Calculated properties

| crystal | symmetry | case | theory | density of states within about 0.2 eV of the Fermi energy [states/eV per atom] |
|---|---|---|---|---|
| YCuZn | P-62m | (10-10) surface, 18.3 Å film | r²SCAN | 0.815 |